First-principles data

gaseous CdCl2, name: cadmium dichloride / ωB97X-D3(BJ) / Cd-Cl distance (center to ligand): 2.262 Å / Cl-Cd-Cl angle: 180 degrees